Calculated properties

Within DFT-r2SCAN, Ga3Ir4MgCa2 in P-4m2 is found to have a theoretical band gap including spin-orbit coupling of 0.00 eV.